DFT results

Within GGA-PBEsol, Ga2NSb in P3m1, #156 (at 15 GPa) is found to have a volume of 16 Å^3/atom.